First-principles data

compound & space group & functional & result \\
\hline
Ti5TaCo6 & Cmmm, no. 65 & PET-OMat-S (machine-learned potential) & arithmetic mean of the Voigt and Reuss shear moduli 60.28 GPa; aggregate Young's modulus Y (VRH) 160.7 GPa; Poisson's ratio (Hill) 0.333; speed of sound (longitudinal, polycrystalline) 5.518 km/s; transverse sound velocity vt of the polycrystalline aggregate 2.759 km/s; Debye temperature ΘD from the average sound velocity 386.8 K \\
Ba2SnGeO6 & P4/mmm, no. 123 & rigid-ion Morse (force field) & arithmetic mean of the Voigt and Reuss shear moduli 96.54 GPa; aggregate Young's modulus Y (VRH) 242.8 GPa; elastic tensor component C11 253.4 GPa; elastic tensor component C12 116.8 GPa; elastic tensor component C13 123.0 GPa; elastic tensor component C33 273.1 GPa \\
GaNbF8 & Cmmm & PET-MAD-S 1.6+D3(BJ) (machine-learned potential) & arithmetic mean of the Voigt and Reuss shear moduli 33.71 GPa; aggregate Young's modulus Y (VRH) 79.50 GPa; Poisson's ratio (Hill) 0.179; speed of sound (longitudinal, polycrystalline) 4.513 km/s; transverse sound velocity vt of the polycrystalline aggregate 2.822 km/s; Debye temperature ΘD from the average sound velocity 400.5 K \\
NaAgTlAlS4 & I-4, no. 82 & PET-OMat-S (machine-learned potential) & arithmetic mean of the Voigt and Reuss shear moduli 11.52 GPa; aggregate Young's modulus Y (VRH) 31.74 GPa; elastic tensor component C11 54.51 GPa; elastic tensor component C12 34.26 GPa; elastic tensor component C13 39.83 GPa; elastic tensor component C33 50.80 GPa \\